Calculated properties

scandium aluminate perovskite (space group No. 62) by an optimally tuned hybrid (PBE-based) → min. direct gap minus Eg (optimally tuned hybrid DFT) 0.17 eV, tuned amount of Fock exchange in the short range 30.3 %, position variance ⟨r²⟩ − ⟨r⟩² of the tuning Wannier function 0.99 Å²
GaAl3N4 (space group No. 8) by an optimally tuned hybrid (PBE-based, with a spin-orbit correction) → min. direct gap minus Eg (optimally tuned hybrid DFT) 0.00 eV
SrZnSnSe4 (space group No. 40) by an optimally tuned hybrid (PBE-based, with a spin-orbit correction) → min. direct gap minus Eg (optimally tuned hybrid DFT) 0.00 eV
SrTb2O4 (space group Pnma) by an optimally tuned hybrid (PBE-based) (remark: 4f levels left out) → min. direct gap minus Eg (optimally tuned hybrid DFT) 0.00 eV, tuned amount of Fock exchange in the short range 26.3 %, position variance ⟨r²⟩ − ⟨r⟩² of the tuning Wannier function 1.30 Å²